Calculated properties

According to GGA-PBEsol, orthorhombic hafnium zirconium titanium nitride (HfZrTi3N5) (No. 44) has an average distance from Ti to its 6 nearest neighbors of 2.165 Å.

At the GGA-PBEsol level, monoclinic zirconium hafnium titanium nitride (ZrHf2TiN4) (No. 8) shows an average distance from Ti to its 6 nearest neighbors of 2.193 Å and an average distance from Hf to its 6 nearest neighbors of 2.220 Å.

At the GGA-PBEsol level, TiVNb2O8 (Immm) shows an average distance from Ti to its 6 nearest neighbors of 1.973 Å.